Simulation summary

formula, space group, case, method, result
orthorhombic Ta-Ir-Al compound TaIrAl, No. 74, -, HSEsol, volume per atom 14.9 A^3/atom
tetragonal CdHgZn₂Se₄ (cadmium mercury zinc selenide), No. 111, sheared by +4.5% between the [110] and [001] axes, HSE06 hybrid DFT, theoretical lowest direct bandgap 1.242 eV; elastic strain energy 4.960 meV/atom; σ_shear 1.357 GPa